Simulation summary

According to r2SCAN ΔSCF, an In atom (neighbours O at 2.11, 2.19, 2.21, 2.23 and 2.41 Å; H at 1.76 Å; nearest metal Ga at 3.01 Å; 1.76 Å from the defect) at interstitial H (charge -1; as H on metal; nearest metals In at 1.8 Å, In at 2.8 Å, Zn at 3.1 Å, Ga at 3.1 Å and Zn at 3.3 Å) in amorphous phase of InGaZnO$_{4}$ (270 K/ps quench) (remark: not checked against measurements; a learned potential made the glass; usually not the lowest form at this charge; without the cell's charged background, about 0.2 eV higher per unit of positive charge) has an E$_{B}$(In 3d) − ⟨E$_{B}$(In 3d, defect-free film)⟩ of -0.63 eV.